Computed values

compound & space group & system & functional & remark & result \\
\hline
Ta$_{3}$Bi$_{7}$O$_{18}$ & P1 & O$_\text{i}$ & r²SCAN with HSE06 band edges & further charges may be stable & charge-state transition level (0/−2) referenced to the VBM 1.18 eV; charge-state transition level (0/−2) under the CBM 2.49 eV \\
BaTe$_{2}$O$_{6}$ & Cmcm & V$_\text{O}$, site multiplicity 16, Wyckoff letter h, frac. coords 0.24 0.11 0.04 & r²SCAN with HSE06 band edges & further charges may be stable & zero-phonon line (ZPL) for hole capture at q = +1 1.69 eV; Franck-Condon shift d$_{FC}$ for capture of a hole by a center of charge +1 1.46 eV; mean phonon energy of the q → q + 1 hole-capture transition with q = +1 46 meV; lower-bound Huang-Rhys factor for capture of a hole by the defect with charge +1 31.9; classical nonradiative hole-trapping barrier (defect charge +1 before capture) 0.01 eV \\
ordered Ba$_{0.5}$Sr$_{0.5}$ZnSn & P-3m1 & (0001) facet, terminated by a half layer of Sr over ZnSn & r²SCAN & - & mean tensile surface stress (τ$_{11}$ + τ$_{22}$)/2 -0.4 N/m \\
MgCaSrSbAs & Cmc2$_{1}$ & Li$_\text{Sr}$ & r²SCAN+rVV10 with HSE06 band edges & - & acceptor ionization energy (0/−1) 0.05 eV; charge-state transition level (0/−1) under the CBM 1.51 eV \\
ordered W$_{0.5}$Mo$_{0.5}$ & Fd-3m & Mn in dilute solid solution & r²SCAN & it replaces Mo & dissolution energy at saturation 0.41 eV; volume change -1.9 Å³ per solute atom; impurity magnetic moment 3.3 μB \\
AgTiO$_{5}$As & C2/c & (1 1 -1) facet, terminated by Ag over O, from the bulk band edges & r²SCAN & - & conduction band minimum below the vacuum level 5.0 eV \\
Tl2AlF5 & Cmcm & (100) surface, ending in half a plane of Tl over F & r²SCAN & - & displacement of surface thallium atoms away from the middle of the slab -0.12 Å \\
Mo$_{2}$DyCsO$_{8}$ & P2/c & (1 0 1) facet, terminated by O over O and 2 O, from the bulk band edges & r²SCAN & 4f levels left out & conduction band minimum below the vacuum level 3.9 eV \\